First-principles data

| Formula | Space group | Method | per-atom electron population of the occupied Nb(4d) states | Centre of gravity of the occupied Nb 4d states with respect to the Fermi energy [eV] | per-atom electron population of the occupied Ru(4d) states | Centre of gravity of the occupied Ru 4d states with respect to the Fermi energy [eV] | per-atom electron population of the occupied B(2p) states | Centre of gravity of the occupied B 2p states with respect to the Fermi energy [eV] |
|---|---|---|---|---|---|---|---|---|
| tetragonal Nb₃Ru₅B₂ | No. 127 | r2SCAN | 4.0 | -3.13 | 7.2 | -3.33 | 2.4 | -4.74 |